First-principles data

Formula & System & Theory & ΔE_ZPE for the reaction, from isolated reactants to product [eV] \\
\hline
(100)-oriented TaC with a clean surface & etch step ClF3(g) → Cl (on 1 Ta) + 3 F (each on 1 Ta) (ClF3 breaking its Cl-F bond), lateral cell area of 1.29 nm² & r²SCAN+rVV10 & 0.04 \\